Compound; Method; Energy relative to the initial configuration [eV]
Si: the Si(001) surface with 1 O, 1 Si and 1 H added, structure c0f385; PBEsol; -0.45
HfO2: the (−111) surface of monoclinic HfO2 with 4 H added and 1 O removed, structure 858d87; PBEsol; -0.81
GaN + 1 Si − 2 Ga (charge −2, config. 107934); PBEsol; -0.62
SiO2: α-quartz with 1 N, 2 Na and 2 H added, and 1 O removed, in charge state +1, structure 39364f; r2SCAN; 0.19
Al2O3: α-Al2O3 with 1 C and 2 Ga added, and 1 Al and 1 O removed, in charge state −1, structure d759d7; PBEsol; -0.05